Q: What does r2SCAN+SOC give for LaZr3 (P4/mmm)?
A: The density of states within about 0.2 eV of the Fermi level is 1.346 states/eV per atom and the mean Fermi velocity is 3.362 10⁵ m/s.

Q: What does DFT-PBEsol give for MgBe2ZnSe4 (P-42m)?
A: The mean electronic relative permittivity is 6.111, the long-wavelength refractive index (mean over directions) is 2.472 and the birefringence (extraordinary less ordinary index) is 0.022.